Computed values

Cs₂Pr₂NpSe₆ (C2/m)
functional: r2SCAN+rVV10
electron effective mass: 5.70 m_e

C₁₄H₁₄Br₂NbO₄ (C2/c)
functional: r2SCAN+rVV10
electron effective mass: 24.00 m_e

Ag6Se2S (P42/mnm)
functional: r2SCAN meta-GGA
electron effective mass: 0.20 m_e

Rb2ErInI6 (R-3)
functional: r2SCAN+rVV10
electron effective mass: 0.76 m_e